DFT results

Formula; Symmetry; Case; Functional; Result
GaN; P63mc; Si on Ga's site at the threading edge (a-type) dislocation, Burgers vector 1/3⟨11-20⟩, line along [0001], glide plane (1-100), core structure: 5/7 ring, one defect per 10.4 Å of line; r2SCAN meta-GGA; "d_min(Si–X) in bulk, X = any neighboring atom, charge state +1 1.78 angstrom; Löwdin atomic charge on Si in the bulk (q = +1) 1.46 e"
molybdenum (Mo); Im-3m, No. 229; silicon replacing molybdenum at the pure edge (1/2)⟨111⟩ dislocation, Burgers vector 1/2⟨111⟩, line along ⟨112⟩, glide plane (110), one defect per 7.7 Å of line; GGA-PBEsol; "nearest-neighbor distance of Si in the bulk 2.71 angstrom; Löwdin charge of Si in the bulk -0.33 e"
wolfram (W); Im-3m, No. 229; silicon replacing tungsten at the pure edge (1/2)⟨111⟩ dislocation, Burgers vector 1/2⟨111⟩, line along ⟨112⟩, glide plane (110), one defect per 7.7 Å of line; GGA-PBEsol; "Si nearest-neighbour distance at the dislocation core 2.45 angstrom; net charge of Si at the dislocation core from Löwdin population analysis -0.26 e; core-centre distance of the minimum-energy site 1.0 angstrom; excess Voronoi volume of the lowest-energy site, evaluated in the undecorated dislocation core -2.8 %"
indium monophosphide (InP); F-43m, No. 216; silicon on the indium sublattice at the In-core 90° Shockley partial dislocation, Burgers vector 1/6⟨112⟩, line along ⟨110⟩, glide plane (111), core structure: glide set, with the double-period reconstruction, one defect per 16.7 Å of line; r2SCAN meta-GGA; "distance between Si and its closest neighboring atom at the core, charge +1 2.27 angstrom; Löwdin Q(Si), core site, charge state +1 0.49 e; distance from the dislocation core center to the most stable site, q = +1 4.8 angstrom; excess Voronoi cell volume in the defect-free core at its preferred segregation site (charge state +1) -4.1 %"
carborundum (SiC); F-43m, No. 216; substitutional Si on the C sublattice at an anti-phase boundary on (110), after sliding sideways from the ideal structure, charge 0; r2SCAN meta-GGA; "distance between silicon and its closest atom, for Si on the site nearest the fault plane 1.824 angstrom; dNN(Si) far from the fault 2.147 angstrom; relaxation volume Ω_rel in the bulk-like region distant from the fault 15.9 Å^3"
aluminium nitride (AlN); P6_3mc, No. 186; substitutional Si on the Al site at a pure-edge threading dislocation (b = a), Burgers vector 1/3⟨11-20⟩, line along [0001], glide plane (1-100), core structure: 4 ring, one defect per 10.0 Å of line; r2SCAN meta-GGA; "distance between Si and its closest neighboring atom at the core, charge +1 1.71 angstrom; Löwdin Q(Si), core site, charge state +1 1.47 e; distance from the dislocation core center to the most stable site, q = +1 2.4 angstrom; excess Voronoi cell volume in the defect-free core at its preferred segregation site (charge state +1) -8.9 %"